Calculations on a Zn atom (bonded to 4 O; 2.58 Å from the defect) at interstitial H (charge +1; as a hydroxyl; nearest metals Zn at 2.3 Å, Zn at 2.3 Å, Zn at 2.6 Å, Zn at 2.6 Å and In at 2.8 Å) in a-InGaZnO4 with r2SCAN meta-GGA (remark: not checked against measurements; a learned potential made the glass; without the cell's charged background, about 0.2 eV higher per unit of positive charge; with the core hole its sign may differ) yield a Zn 1s binding energy shift in the initial-state approximation, relative to the Zn mean in the pristine film of 0.07 eV and an initial-state ΔBE(Zn 1s) vs. the same atom without the defect of 0.05 eV.